Calculated properties

- Sn4SeTe3 (P4/mmm): PET-OMat-S (machine-learned potential) average volume per atom 31.7 Å³ per atom
- AsNbTe<sub>4</sub>, sheet: DFT-r2SCAN (remark: doubtful: it includes the strain energy of another functional's geometry) formation enthalpy -0.06 eV atom⁻¹